Computed values

With WC, we obtain for Co2PdNi3 (space group P3m1) a calculated band gap of 0.00 eV.

With LDA, we obtain for ordered Ge0.75Sn0.25 (space group P3m1) a softest optical mode frequency at q = 0 (negative if unstable) of 37.70 cm-1.